formula & symmetry & method & result \\
\hline
CsRbSnI6 & F-43m & DFT-LDA & max. Γ phonon freq. (computed cell) 172.1 1/cm \\
orthorhombic Al2Rb2As2O7 & Imm2, #44 & MACE-MPA-0 (machine-learned potential) & max. Γ phonon freq. (computed cell) 859.9 1/cm \\
Al3GaP4 & P-43m & GFN1-xTB (tight binding) & max. Γ phonon freq. (computed cell) 369.1 1/cm; energy of mixing ΔE_mix (reference states: AlP and GaP, both in space group F-43m) -35.37 meV/atom \\
tetragonal GaAlZnSe4 & I-4, #82 & r2SCAN meta-GGA & max. Γ phonon freq. (computed cell) 366.8 1/cm \\